DFT results

- L21 MnFe2Ga (space group Fm-3m): PET-OMat-S (machine-learned potential) (remark: not the ground state; without LO-TO splitting) maximum zone-center phonon frequency (no LO-TO splitting) 269 1/cm